a bilayer of boron phosphide on WSSe (S-W-Se from the bottom) with its upper layer shifted 5/6 of the cell's long diagonal from AbA Ac stacking (sites lettered from the bottom, anions in capitals, strained to a common lattice, AbA Ba is at 1/3) was studied in r2SCAN+rVV10 (remark: not checked against measurements), where its energy relative to AbA Ba stacking equals 7.97 meV per unit cell, its interlayer spacing between the facing atomic planes equals 3.711 Å and its electrostatic potential step (vacuum above minus below) equals 793.2 mV.